Simulation summary

Crystal & Space group & Case & Functional & Remark & Result \\
\hline
amorphous InGaZnO$_{4}$ & - & H that isn't a hydroxyl's at an O vacancy holding one H (charge 0; with one electron trapped on metals) & LAK on r²SCAN geometries & not checked against measurements; a learned potential made the glass; such forms are almost never the stable ones; most sites may ionize in a larger cell; some sites aren't minima in HSE06; some sites ionize in HSE06 & ⟨a$_{iso}$(¹H)⟩ over 16 sites 58 MHz; minimum isotropic ¹H hyperfine coupling constant over 16 sites 3 MHz; maximum ¹H Fermi contact term among 16 sites 270 MHz; 1σ(A$_{iso}$) for ¹H over 16 sites 72 MHz; isotropic ¹H hyperfine coupling (mean over the 4 sites where it's bonded to 1 Ga) 100 MHz; isotropic ¹H hyperfine coupling (mean over the 3 sites where it's bonded to 1 Ga and 1 Zn) 48 MHz \\
the gas-phase dissociative ionization e⁻ + In(iPr)2 → In(iPr) + iPr⁺ + 2 e⁻ & - & - & PBE0-D3(BJ)//ωB97X-D3(BJ) & not checked against measurements & thermochemical reaction threshold ΔE(0 K) 8.12 eV \\
clean bixbyite In$_{2}$O$_{3}$(111) & - & reaction In(hfac)* + Hhfac(g) → In(hfac)2* + H* (on O) at a top In atom (originally bonded to 5 O), in-plane supercell area: 1.78 nm2 & HSE06-D3(BJ)//r²SCAN+rVV10 & not checked against measurements; a state may be metastable & ligand uptake energy (negative = exothermic) -1.47 eV \\
V_O + 2 H near the a-HfO$_{2}$/a-InGaZnO$_{4}$ interface & - & at a depth of 5.7 Å in amorphous HfO$_{2}$ from interface 1 & DFT (r2SCAN) & one site in one model; shallow levels aren't counted; the passivant doesn't stay bonded at the defect; includes a wider rearrangement of the stack & only stable charge state within the gap of amorphous InGaZnO$_{4}$ 4 e \\
clean Co(0001) surface & - & surface Co atom (bonded to H and 9 Co; level with the adsorbate-free surface's top heavy atom; one of 2 alike) beside reacted Si2H6 (split into H4Si2 (on Co) and 2 × H (on Co)), 1.19 nm⁻² coverage & RPBE ΔSCF on r²SCAN+rVV10 geometries & its lab check passed, but had no case like this; its calibration, in a metal, may not carry over; other products may be lower; about the mean of a spin-split line & BE(Co 2p3/2) relative to the Fermi edge with single-line experimental calibration 778.15 eV \\
RhSi grown by thermal ALD on the Si-terminated (011) surface of MnP-type RhSi (lattice parameters b < a < c) with sequential pulses of Rh(acac)3 and then SiH$_{4}$ & - & doses: 10 Pa for 2 s then 100 Pa for 10 s, with 5 s purges, acac: acetylacetonate & a mean-field microkinetic model on rev-vdW-DF2 (worse than guessing on published processes) & this model missed its lab check; growth from the precursor alone may be false; the model has no sink for the precursor's carbon, so any that stays limits growth; no growth of RhSi, with solid C favoured; that may be false, as this functional puts deposition too far uphill & net GPC (Rh, 100 °C) 0.00 atoms/nm²; net GPC (Si, 100 °C) 0.00 atoms/nm² \\
H$_{2}$O$_{2}$* → 2 OH* step on Rh(111) bearing an adlayer of 6.0 CH$_{3}$C/nm² & - & periodic surface cell of 1.01 square nanometres & optB88-vdW//rev-vdW-DF2 & the same calculation in rev-vdW-DF2 missed its lab check on clean surfaces' barriers; any barrier to entering the layer is left out & transition-state energy relative to the gas-phase reactant -0.64 eV \\
amorphous 2:2:1 indium-gallium-zinc oxide & - & O atom (of a hydroxyl; neighbours Ga at 1.83 Å (which has 4 O), In at 2.16 Å (6 O); H at 1.004 Å; 1.0 Å from the defect) at interstitial H (charge +1; as a hydroxyl; nearest metals Ga at 2.3 Å, Ga at 2.5 Å, Ga at 2.6 Å, In at 2.7 Å and In at 3.5 Å) & DFT (r2SCAN) & such values missed their lab check; a learned potential made the glass; includes a lasting rearrangement of the glass & ¹⁷O quadrupole coupling constant (C_Q) 5.46 MHz; η$_{Q}$ 0.61 \\
the reaction Ru(cyclo[C(CH2CH2)CHCHCHCH])(EtCp)* → Ru(EtCp)* + cyclo[C(CH2CH2)CHCHCHCH]* on Ru(10-11) & - & - & rev-vdW-DF2 & this method puts whole depositions too far uphill & reaction energy relative to isolated adsorbed species, without coadsorbate interactions -0.78 eV \\
triclinic Ge$_{4}$Se$_{3}$S & No. 2 & As interstitial (As$_{i}$), ordered phase of the alloy & r²SCAN+rVV10 & - & d$_{NN}$(As–S) at q = +3 2.28 Å; d$_{NN}$(As–Se) at q = +1 2.37 Å; d$_{NN}$(As–S) at q = -1 2.19 Å \\
antipolar Pbca phase of Hf$_{0.5}$Zr$_{0.5}$O$_{2}$ with 12.5% C substitution on the cation sublattice & - & relaxed lattice parameters and positions (zero stress), one Hf$_{14}$Zr$_{14}$C$_{4}$O$_{64}$ SQS, no configurational averaging & r²SCAN+rVV10 & - & ECN of C 3.0; d$_{mean}$(C), bond length 1.286 Å; ECN of Hf 6.4; d$_{mean}$(Hf), bond length 2.119 Å; ECN of Zr 6.3; d$_{mean}$(Zr), bond length 2.129 Å \\
vacant O site with 2 N occupying 2 adjacent O sites, near the amorphous HfO$_{2}$/amorphous InGa$_{3}$Zn$_{2}$O$_{8}$ interface & - & at a depth of 0.2 Å in amorphous HfO$_{2}$ from interface 1 & hybrid DFT (HSE06) & one site in one model; shallow levels aren't counted; includes a wider rearrangement of the stack; the defect moves or rebonds away from this site; a nearby site is lower; a lower state of another sort isn't counted & stable defect charge at E$_{F}$ − E$_{V}$ = 0, with E$_{V}$ that of a-InGa$_{3}$Zn$_{2}$O$_{8}$ 4 e; equilibrium defect charge in the n-type limit, E$_{F}$ = E$_{C}$ of amorphous InGa$_{3}$Zn$_{2}$O$_{8}$ 0.00 e \\
a-Al$_{2}$O$_{3}$ (7.2 OH/nm²) & - & N atom (bonded to 2 C) of intact adsorbed 1,2,4-triazole, 0.90 nm⁻² coverage & r²SCAN+rVV10 & one small patch, and a learned potential made the glass; the surface is metastable, as it has a lower form & minimum bond distance r$_{min}$(N–C) 1.33 Å; longest N-C bond distance 1.35 Å; vertical offset Δz from the highest non-H atom of the pre-adsorption surface 2.1 Å \\
V_Se in free-standing monolayer 1T-ZrSe$_{2}$ & - & - & hybrid DFT (HSE06) & a shallow level, mostly set by the cell's size; depends on the cell's size; such values missed their lab check & (2+/+) thermodynamic transition level above the valence band edge 0.77 eV; (2+/+) thermodynamic transition level below the conduction band edge 0.44 eV; charge-state transition energy E(+2/+1) on the absolute vacuum scale -5.41 eV; (+/0) thermodynamic transition level above the valence band edge 1.02 eV; (+/0) thermodynamic transition level below the conduction band edge 0.19 eV; charge-state transition energy E(+1/0) on the absolute vacuum scale -5.16 eV \\
initially bare Al(100), after adsorbing 6.3 F per nm² & - & reaction F(g) → F(surface), 1.27 nm² cell & r²SCAN+rVV10 & this method missed its lab check; a rebuilt layer, which a real surface needn't reach & coverage-averaged reaction energy, 0 → this coverage -5.63 eV \\
pyrrole adsorbed on bare monoclinic WO3(001) & - & coverage 0.92 per nm², intact & ωB97M-V//r²SCAN+rVV10 & - & adsorbate binding energy E$_{b}$ (more negative = stronger binding) -0.90 eV \\
wurtzite Al0.75Sc0.25N with Ca on 4.17% of the cation sites and Zr on 4.17% of the cation sites & - & stress-free, one quasi-random Al32Sc12Zr2Ca2N48 cell, single domain & DFT-PBEsol & not checked against measurements & stiffness coefficient C11 282 GPa; stiffness coefficient C12 145 GPa; stiffness coefficient C13 128 GPa; stiffness coefficient C33 202 GPa; stiffness coefficient C44 91 GPa \\
gaseous FeH2⁻ & - & quartet, anion of: iron dihydride & ωB97X-D3(BJ) & - & ZPE correction 0.239 eV \\
α-quartz SiO2(10-10) with 7.6 vicinal silanols per nm² & - & etch step (*O)3Si(OH) + HF(g) + HF(g) → (*O)3SiF + HF(g) + H2O(g) (HF replacing OH, with a second HF as the proton's relay), lateral cell size: 1.31 nm² & r²SCAN+rVV10 & - & vacuum-referenced highest occupied eigenvalue of the slab prior to the step -8.50 eV; position of the slab's lowest empty level prior to reaction, with the vacuum level set to zero -2.06 eV; vacuum-referenced energy of the slab's highest occupied state after reaction and desorption of any volatile product -8.35 eV; slab LUMO energy vs. vacuum after reaction, with any gas-phase product removed -2.04 eV \\
gaseous Ti(OMe)4(NHMe2) & - & - & PBE0-D3(BJ) & - & minimum Ti-O distance from the central atom to a ligand 1.811 Å; r$_{max}$(Ti–O), central atom to ligand 1.832 Å; d_Ti-N (central atom-ligand bond) 2.330 Å; intrinsic atomic orbital (IAO) charge of the central Ti atom 1.53 e; central-atom Ti charge from Bader charge analysis 2.34 e \\
Os lattice-matched in-plane to an V(110) substrate & - & - & DFT-PBEsol & the same calculation in r2SCAN+rVV10 missed its lab check on wetting & energy change per atom on transferring metal from its unstrained bulk to monolayer 1 (negative when it wets) -0.09 eV; formation energy per atom of monolayer 2 relative to the unstrained bulk metal 0.84 eV; formation energy per atom of monolayer 3 relative to the unstrained bulk metal 0.50 eV; surface energy change Δγ at 1 ML, with the film metal referenced to its bulk -0.24 J m-2; adsorption energy per atom of the first monolayer, free-atom reference (positive = exothermic) 9.55 eV; energy per atom for the first ML to go subsurface, under the outermost substrate layer 0.05 eV \\
diamond cubic Si & Fd-3m & interstitial Ta, charge +1, spin 1, about C3v symmetry, nucleus: Si with 4 Si at 2.34 to 2.46 Å and 1 Ta at 2.81 Å, 2.81 Å from the atom with the most spin, mean of 3 alike & r²SCAN on HSE06 geometries & the ground state is unsure; sensitive to the k-mesh & Voronoi spin population of the atom 0.060 electrons \\
clean Cu(111) surface & - & reaction HfCp(NMe2)3 → Hf(C5H5)(NMe2)2* + NMe2* (HfCp(NMe2)3 = (cyclopentadienyl)tris(dimethylamido)hafnium) at a full inhibitor layer of butanethiol (bound by BuSH → C4H9S* + ½ H2; 6.1 per nm²), less one molecule per cell,, 1.48 nm² periodic slab model & rev-vdW-DF2//r²SCAN+rVV10 & not checked against measurements; a surface atom is drawn up, over an unknown barrier; from a constrained structure, not a true saddle; its electronic state is in doubt & apparent activation energy relative to the separated reactants 3.27 eV; barrier height measured from the adsorbed state 3.91 eV; increase in TS energy caused by the inhibitor, relative to the uninhibited surface, each at its best site 3.46 eV \\
cubic GaP & - & P vacancy (V$_{P}$), charge -2, spin 1/2, about C2 symmetry, nucleus: P with 4 Ga at 2.36 to 2.58 Å, 4.01 Å from the atom with the most spin, mean of 2 alike & DD-PBE0 on HSE06 geometries & this charge is never the stable one; rough, as it's sensitive to the k-mesh; the isotropic part lacks core polarization & isotropic ³¹P hyperfine coupling constant 73.1 MHz; anisotropic part of the ³¹P hyperfine tensor, (A∥ − a$_{iso}$)/2 4.04 MHz \\